Computed values

crystal, space group, case, functional, remark, result
Ba₃Hf₂MnO₉, "P-3m1, No. 164", -, BLYP, -, calculated widest gap near the Fermi level 1.690 eV; calculated gap between filled and empty levels 1.690 eV
Fe₂Pt₃(010) surface, "Fdd2, No. 43", 9.7 Å thin film, hybrid DFT (HSE06), doubtful: it includes the strain energy of another functional's geometry, surface energy 1.76 J/m²
Sc4HfRu, P4/mmm, "(110) surface, 6.8 Å film", DFT (r2SCAN), -, work function 3.48 eV
In₃Ga₃P₄Sb₂, "P1, No. 1", "neutral Sb_{Ga} center (next to 1 In, 1 P and 2 Sb), 36-atom supercell", DFT (r2SCAN), -, density of states within about 0.4 eV of the Fermi level 0.062 states/eV per atom